According to HSE06, Tl2MoO6 (#150) has a computed band gap of 2.55 eV.

According to r2SCAN, the (203) surface of PdSn2 (P4/mbm) has a work function of 4.39 eV.

At the r2SCAN level, the (10-11) surface of V3OsBe8 (P3m1) shows a surface energy of 3.20 J/m2.

According to r2SCAN, GaSi3C3N (#6) has a computed band gap of 3.04 eV.

According to HSE06, NiCu6Ge (#123) has a density of 8.78 g/cm³ and an energy above competing phases of 113 meV/atom.

At the r2SCAN level, NiIr (I41/amd) shows a volume of 12.4 Å³/atom.

According to r2SCAN, the (10-1) surface of Ta3W5Mo4 (C2/m) has a surface energy of 3.48 J/m2.

At the HSEsol level, Al2GeO5 (#15) shows a volume of 8.8 Å³/atom.